Calculated properties

BaPd2Sn [P63/mmc]
functional: r²SCAN
shear modulus: 23.7 GPa
Young's modulus: 62.7 GPa
Poisson ratio: 0.32
density: 7.48 g/cm³
hydrostatic bulk modulus: 56.6 GPa
universal anisotropy index: 1.3

monoclinic C1 Si2 W2 Y2 [C2/m, monoclinic]
functional: r²SCAN
shear modulus: 84.0 GPa
Young's modulus: 213 GPa
Poisson ratio: 0.27
density: 8.29 g/cm³
hydrostatic bulk modulus: 153 GPa
universal anisotropy index: 0.69

CaBiO3 [R3]
functional: r²SCAN
shear modulus: 44.8 GPa
Young's modulus: 117 GPa
Poisson ratio: 0.30
density: 6.66 g/cm³
hydrostatic bulk modulus: 94.5 GPa
universal anisotropy index: 0.22

GdRe4Si2 [Pnnm]
functional: r²SCAN
shear modulus: 113 GPa
Young's modulus: 294 GPa
Poisson ratio: 0.30
density: 14.1 g/cm³
hydrostatic bulk modulus: 251 GPa
universal anisotropy index: 0.67